crystal & case & functional & remark & result \\
\hline
a free-standing (001) film of 6 cation layers cut from polar orthorhombic (Pca21) HfO2 & polar axis c, with 2 HCl taken up on each face per 26 Å² cell, faces named by its polarization as cut & one-shot HSE06 on r²SCAN+rVV10 orbitals and geometries & not checked against measurements; the film left that phase as it relaxed, and what it became depends on the search; rough, as the bare film leaves this phase & adsorption energy per HCl relative to the bare film (negative if favorable) -1.165 eV \\
slab model of the orthorhombic Pca21 ZrO2 (001) surface (free-standing, 4 cation layers) & polarization along c, 1 F⁻ adsorbed on the positive surface and 1 O replaced by F on the negative surface per 27 Å² cell & PBEsol on r²SCAN+rVV10 geometries & not checked against measurements; rough, as the bare film leaves this phase & reaction energy per pair of surface charges added to the bare film, consuming HF and releasing H2O (negative = favorable) -1.507 eV \\
slab model of the orthorhombic Pca21 Hf0.5Zr0.5O2 (001) surface (free-standing, 8 cation layers) & polar axis: c, ordering: alternate Hf and Zr planes, cell area: 26 Å², adsorbed per face: 2 H2O/cell, positive-to-negative face transfer: 1 H⁺/cell & HSE06 on r²SCAN+rVV10 geometries & not checked against measurements; rough, as the bare film leaves this phase & reaction energy per cell of the bare film taking up H2O (negative when exothermic) -5.165 eV \\